According to r²SCAN+rVV10, a lone Si atom on freestanding monolayer h-BN hosting a 21.8° tilt boundary of 5–7 rings with homonuclear B–B bonds (final site on arrival from the upper side of the relaxed defect, whose faces are inequivalent) has a z − z_mid (height above the sheet's mid-plane) of 2.15 Å, a net Bader charge of silicon of 0.90 e, a magnetic moment of Si inside the projector-augmented-wave sphere of 0.00 Bohr magnetons, a closest Si···B contact distance between guest and sheet of 2.00 Å, a maximum atomic displacement Δr_max within the membrane of 0.53 Å and a total spin magnetic moment of 0.00 Bohr magnetons. According to r²SCAN+rVV10, one zirconium atom on an unsupported 1T-phase TiS2 monolayer with one sulfur vacancy on the upper side (binding site reached from above the sheet) (remark: this method missed its lab check; the atom pulls one of the sheet's from its place) has a Δz from the sheet mid-plane (positive upward) of 2.34 Å. According to r²SCAN+rVV10, one Pb atom on a free-standing 1H-MoSe2 sheet with an O impurity on one Se site of the upper surface (binding site reached from above the sheet) (remark: this method missed its lab check) has a Δz from the sheet mid-plane (positive upward) of 3.44 Å. At the r²SCAN+rVV10 level, one Ti atom on free-standing monolayer 1H-MoTe2 with one Te vacancy in the upper face (where it lands from above) (remark: this method missed its lab check) shows a Δz from the sheet mid-plane (positive upward) of 1.78 Å. At the r²SCAN+rVV10 level, 1H-WSe2 monolayer, free-standing, with two side-by-side Se vacancies in the upper Se plane and one Ca atom (adsorption site on approach from below) (remark: this method missed its lab check) shows a Δz from the sheet mid-plane (positive upward) of -3.48 Å. According to r²SCAN+rVV10, single Re atom on suspended single-layer InSe with one V_Se in the top face (adsorption site on approach from below) (remark: this method missed its lab check) has a Δz from the sheet mid-plane (positive upward) of -2.89 Å. According to r²SCAN+rVV10, Cu adatom on free-standing 1L 1H-WSe2 with one V_W point defect (TS for passing through the sheet) has a Δz from the sheet mid-plane (positive upward) of 0.00 Å. According to r²SCAN+rVV10, one bromine atom on suspended monolayer 1H-MoS2 with a single top-side sulfur vacancy (where it lands from below) has a z − z_mid (height above the sheet's mid-plane) of -4.14 Å, a net Bader charge of bromine of -0.28 e, a magnetic moment of Br inside the projector-augmented-wave sphere of 0.38 Bohr magnetons, a closest Br···S contact distance between guest and sheet of 2.62 Å, a maximum atomic displacement Δr_max within the membrane of 0.09 Å and a total spin magnetic moment of 1 Bohr magnetons. According to r²SCAN+rVV10, one Nb atom on a free-standing 1H-MoTe2 sheet with an O impurity on one Te site of the upper surface (binding site reached from above the sheet) (remark: this method missed its lab check) has a Δz from the sheet mid-plane (positive upward) of 2.50 Å. According to r²SCAN+rVV10, one niobium atom on an unsupported 1T-phase SnS2 monolayer with one sulfur vacancy on the upper side (at its most stable site) has a Δz from the sheet mid-plane (positive upward) of -1.34 Å, a net Bader charge of Nb of 1.51 e, a shortest Nb-S distance of 2.34 Å and a shortest Nb-Sn distance of 2.79 Å.